Calculated properties

With r2SCAN on r2SCAN+rVV10 geometries, we obtain for reacted SiMe3F (split into C3H9Si (on O) and F (on Hf)) on clean monoclinic HfO2(-111) surface (coverage 0.76 × 10¹⁴ cm⁻²) (remark: other products may be lower) a shift of the vacuum level by the adsorbate (relative to the adsorbate-free surface) of -0.40 eV.
Calculations on the etch step CHF3(g) → CF (on 3 Ta) + F (on 1 Ta) + F (on 3 Ta) + H (on 1 Ta), where that H hasn't left its own atom, but only leans on the surface (CHF3 breaking its C-F bond) on bare θ-TaN(0001), Ta-terminated (0.89 nm² slab cell) with r2SCAN+rVV10 (remark: a structure isn't fully relaxed; the surface is metastable, as it has a lower form) yield a zero-point correction to the activation barrier (from the adsorbed state) of -0.07 eV.
Calculations on H interstitial in amorphous In-Zn-O (In:Zn = 1:5) with HSE06 (relaxed in HSE06) (remark: a learned potential made the glass; not checked against measurements; the RPA puts such levels lower in energy; some of its traps are shallow in r2SCAN, and may ionise in a larger cell) yield a standard deviation over sites of the transition level (+1/-1) of 0.19 eV and a standard deviation over sites of the transition level (+1/-1, after any downhill hop at each charge) of 0.23 eV.
Calculations on an O atom (bonded to 1 In, 1 Ga and 1 Zn; 2.83 Å from the defect) at an O vacancy holding one H (charge +1; as H on metal; the missing O was bonded to 1 In, 1 Ga and 1 Zn; nearest metals Ga at 1.9 Å, Zn at 2.2 Å, Zn at 2.7 Å, In at 3.0 Å and Ga at 3.7 Å) in amorphous phase of In-Ga-Zn-O with 2:1:2 cation stoichiometry with LAK on r2SCAN geometries (remark: such values missed their lab check; a learned potential made the glass) yield a quadrupole coupling C_Q of ¹⁷O of 5.12 MHz.
Calculations on the first transition state (TS1) along the pathway by which HCl breaks the Al–As bond of Al(OH)2(H2O)-AsH2 (a cluster representing AlAs) in water (3 further explicit waters, etchant at 1 mol/L, its parts already together, direct path with no adduct; at this point: H transfer) with ωB97M-V/SMD//B3LYP-D4 yield a Al-As Wiberg bond order (bond to the leaving group) of 0.69, an intrinsic atomic orbital charge on the central Al of 1.37 e and an intrinsic atomic orbital charge on the leaving As of -0.09 e.
Calculations on a surface O atom (bonded to Si, and to Sb of the adsorbate; 0.4 Å below the adsorbate-free surface's top heavy atom) beside the adsorbed product of the step O-SbCl2* + Sb(SiMe3)3 → O-SbCl(Sb(SiMe3)2)* + SiMe3Cl (earlier: SbCl3 binds at O-H and loses Cl as HCl) on α-cristobalite SiO2(101) with 4.9 single silanols per nm² (coverage 0.61 per nm²) with HSE06 ΔSCF on r2SCAN+rVV10 geometries (remark: its lab check passed, but had no case like this; the product may have lower forms; less sure, as electrons probably drifted into a level that the hole pulls down) yield a core-level O 1s binding energy (from the vacuum level of the adsorbate-free surface, calibrated to one measured line) of 536.65 eV and a core-level O 1s binding-energy shift (relative to the substrate's own line) of -1.30 eV.
Calculations on a defect pair of substitutional Si on the Zr site and substitutional Ge on the Zr site in monoclinic ZrO2 (space group P21/c, monoclinic) (q = 0) with r²SCAN yield a Bader charge of O (one atom 2.9 Å from the defect's centre, the higher in value of 2 sorts there) of -1.34 e, a Bader charge of O (one atom 3.2 Å from the defect's centre) of -1.30 e, a Bader charge of O (one atom 3.5 Å from the defect's centre, the lower in value of 2 sorts there) of -1.48 e, a Bader charge of O (one atom 3.5 Å from the defect's centre, the higher in value of 2 sorts there) of -1.29 e, a Bader charge of O (one atom 3.7 Å from the defect's centre) of -1.32 e and a Bader charge of Zr (one atom 4.1 Å from the defect's centre) of 2.66 e.
Calculations on a Ta interstitial in C-type Sc2O3 with r²SCAN yield a distance from the Ta atom to its nearest neighbour, O (charge +5) of 1.96 Å, a distance from the Ta atom to its nearest neighbour, O (charge +4) of 2.00 Å, a distance from the Ta atom to its nearest neighbour, O (charge +3) of 2.05 Å, a distance from the Ta atom to its nearest neighbour, O (charge +2) of 2.13 Å, a distance from the Ta atom to its nearest neighbour, O (charge +1) of 2.15 Å and a distance from the Ta atom to its nearest neighbour, O (charge 0) of 2.19 Å.
With HSE, we obtain for substitutional Si on the Zr site in ZrHfO4 (space group P-1, triclinic) (chemically ordered alloy) (remark: this charge state isn't settled) a distance from the Si atom to its nearest neighbour, O (charge +4) of 1.68 Å and a displacement of the Si atom from the lattice site (charge +4) of 0.57 Å.
Calculations on Ir_2 cluster on Si(100)-(2×1) with Cl on both dimer atoms, one apiece (lowest-energy isomer located, incl. any surface reaction) with r2SCAN+rVV10 (remark: this method missed its lab check; an atom lies within the surface; the lowest form lies wholly beneath the top layer; it reacts with the surface, and a lower structure may well be missing) yield a binding energy per atom against isolated adatoms (positive if bound) of 0.75 eV and an energy per atom relative to the bulk metal of 0.90 eV.
Calculations on the surface step CH3C(O)O* + O* → CH2C(O)O* + OH* on the (100) face of rhodium with harmonic transition-state theory on optB88-vdW//rev-vdW-DF2 (remark: the same calculation in rev-vdW-DF2 missed its lab check on barriers) yield a log10 of the forward rate constant in s⁻¹ (200 °C, per site at unit coverages) of 1.4, a log10 of the forward rate constant in s⁻¹ (300 °C, per site at unit coverages) of 3.0, a log10 of the forward rate constant in s⁻¹ (400 °C, per site at unit coverages) of 4.2 and a log10 of the backward rate constant in s⁻¹ (300 °C, per site at unit coverages) of 5.0.
Calculations on the polar Pca2₁ phase of HfO2 with 3.12 cat.% La and H on 1.56% of anion sites (cell relaxed to zero stress, single Hf31LaO63H SQS, lowest-energy polarization inversion path found with no imposed uniformity, 32 f.u.) with r2SCAN+rVV10 (remark: not checked against measurements) yield a switching barrier of 60.4 meV per formula unit.
With PBEsol on r2SCAN geometries, we obtain for an extra V atom in amorphous Ru46W28N26 (relaxed from the largest voids, mean over sites) (remark: not checked against measurements; a learned potential made the glass; the glass settled further at some sites) a solution energy (against bulk V) of -1.05 eV.
Calculations on one H2O molecule in glassy La2Si2O7 (at one cell's bottleneck, in a ring of 2 La, 3 Si and 5 O atoms, centred 1.29 Å from the nearest atom of the undisturbed glass, closest contact H to O 1.82 Å) with PBE0-D3(BJ) on r2SCAN+rVV10 geometries (remark: not checked against measurements; a learned potential made the glass; bonds of the glass change; for the intact gas, which may also react with the glass; a lower path may be missing) yield a barrier to permeation (highest point of the easiest path through the glass, relative to the free gas) of 0.70 eV.
Calculations on CHCHCHCHCCH/Ir(100) with rev-vdW-DF2 yield a net Bader charge on the adsorbate of -0.57 e, a work function change on adsorption (one adsorbate per 1.19 nm²) of -0.92 eV and a highest harmonic wavenumber of the adsorbate of 3041 cm-1.
Calculations on Au on In's site in bixbyite In2O3 (space group Ia-3) (charge +1, spin 1/2, on the In site with 6 O at a mean 2.18 Å, about Ci symmetry, nucleus: In with 6 O at 2.12 to 2.27 Å, 3.38 Å from the atom with the most spin, mean of 2 alike) with PBEsol on HSE06 geometries (remark: this charge is never the stable one; the sign means little, as η is near 1) yield a quadrupole coupling eQVzz/h of ¹¹⁵In of 82.0 MHz.
With rev-vdW-DF2, we obtain for the reaction HI* → H* + I* on Ru(0001) precovered with 1.3 PhEt per nm² (1.59 nm² cell, PhEt: ethylbenzene) a I-H distance in the transition state (breaking bond) of 1.80 Å, a magnitude of the transition state's imaginary frequency (rigid slab) of 538 cm-1, a net Bader charge on the adsorbate in the transition state of -0.03 e and a zero-point correction to the forward barrier of -0.03 eV.
Calculations on the reaction Co(tmeda)Cl2* → Co(CH3N(CH3)CH2CHN(CH3)CH3)Cl2* + H* on Co(0001) (tmeda: tetramethylethylenediamine) with harmonic transition-state theory on rev-vdW-DF2 (remark: this method missed its lab check on barriers; the barrier may be far too high, as the path may not begin at the reactant's lowest pose; it probably has a faster way to split; further bonds break past the saddle) yield a log10 of the backward rate constant in s⁻¹ (300 °C, per site at unit coverages) of -3.6 and a log10 of the reaction probability per collision from the gas (300 °C) of -2.4.
Calculations on Ti(N(CH3)2)4* → Ti(N(CH3)2)3* + N(CH3)2* on Si-terminated C54-TiSi2(111) with 13.2 H nm⁻² preadsorbed (slab cell with a surface area of 1.82 nm²) with harmonic transition-state theory on rev-vdW-DF2 (remark: this method missed its lab check on clean surfaces' barriers; the layer has a lower arrangement that the search missed; the surface itself rearranges; counts from the reactant's rearranged layer; the top may be too high, as its layer is in a higher form than the reactant's; the search may have missed a lower arrangement of the layer; may include a further rebuilding of the surface; any barrier to entering the layer is left out; may be too fast, as any rise to the separated fragments isn't counted) yield a log10 of the reaction probability per collision from the gas (300 °C, if the layer doesn't block it) of -9.2.
With HSE, we obtain for substitutional Bi on the S site in zinc-blende CdS (space group F-43m, cubic) (remark: a further charge may be stable; a charge may not be stable; not checked against measurements) a highest stable charge of 5 e.
With r2SCAN ΔSCF on r2SCAN+rVV10 geometries, we obtain for a C atom (bonded to 2 H and 2 C; C-C 1.50 to 1.52 Å) of intact adsorbed Ru(EtCp)2 on bare β-Si3N4 (0001) surface (coverage 0.67 × 10¹⁴ cm⁻²) (remark: not checked against measurements; the surface is metastable, as it has a lower form; partly dissociated, with a bond stretched by over 18%) a core-level C 1s binding-energy shift (relative to C bonded to 2 H and 2 C in gaseous Ru(EtCp)2) of 1.10 eV, an initial-state part of the C 1s shift (relative to C bonded to 2 H and 2 C in gaseous Ru(EtCp)2) of 1.99 eV and a final-state (screening) part of the C 1s shift (relative to C bonded to 2 H and 2 C in gaseous Ru(EtCp)2) of -0.89 eV.
Calculations on a defect pair of substitutional Mn on the Ga site and substitutional Ca on the Ga site in GaN (total magnetic moment 2 μB for q = +1 and 3 μB for q = 0) with HSE (remark: from an extrapolated curve; such barriers missed their lab check, and real ones can be far lower) yield a classical capture barrier from the configuration-coordinate curves (electron capture at charge +1) of 0.85 eV.
Calculations on a N interstitial in ZnO (charge 0, spin 1/2, about Cs symmetry, nucleus: O with 1 N at 1.36 Å and 2 Zn at 1.97 Å, 1.36 Å from the atom with the most spin) with HSE yield an isotropic ¹⁷O hyperfine coupling a of -20.0 MHz, an axial ¹⁷O hyperfine coupling b (A∥ = a + 2b) of -34.3 MHz, a quadrupole coupling eQVzz/h of ¹⁷O of 11.9 MHz, a field-gradient asymmetry η of 0.86, a net spin on the atom (in its Voronoi cell) of 0.173 electrons and a net s spin on the atom (in its PAW sphere) of 0.003 electrons.
With rev-vdW-DF2 with HSE06 band edges, we obtain for substitutional K on the Bi site in alpha-Bi2Te3 (each chemical potential set to the energy per atom of the pure element) (remark: not checked against measurements) a formation energy with Fermi level in mid gap of -0.54 eV and a most stable charge with Fermi level in mid gap of -2 e.